DFT results

silicon monovacancy near the interface of Si₄O₅N₂ with the (001) face of silicon, 3.4 Å deep in Si, measured from interface 1; hybrid DFT (HSE06) (remark: one site in one model; one charge is only metastable; a nearby site is lower; a lower state of another sort isn't counted; this method missed its lab check); trap energy E_T − E_V for the +2/+1 transition, referenced to the Si valence band -0.14 eV
P on Si's site with added H near the interface of HfO2/SiO2 on Si(001), 2.1 Å inside the Si from interface 1, where its top (001) surface meets SiO₂; hybrid DFT (HSE06) (remark: one site in one model; one charge is only metastable; includes a wider rearrangement of the stack; this method missed its lab check); trap energy E_T − E_V for the +2/+1 transition, referenced to the Si valence band 1.22 eV; trap energy E_T − E_V for the +2/0 transition, referenced to the Si valence band -0.14 eV; trap energy E_T − E_V for the +1/0 transition, referenced to the Si valence band -1.50 eV